First-principles data

Zr<sub>2</sub>SrBaO<sub>6</sub> (P4/mmm, #123), +1.2% biaxial strain in the (001) plane | r2SCAN meta-GGA | lattice strain Δd/d<sub>0</sub> of the (001) planes -0.567 %
AlNdGe (I4<sub>1</sub>md, #109), +1.2% biaxial strain in the (001) plane | DFT-LDA | lattice strain Δd/d<sub>0</sub> of the (001) planes -0.804 %